Computed values

LaYGe2O7 (space group No. 5) by PBEsol => bulk modulus B 112 GPa
Na2TaNbO6 (space group P4/m) by GW (G₀W₀@PBE) => calculated bandgap 3.08 eV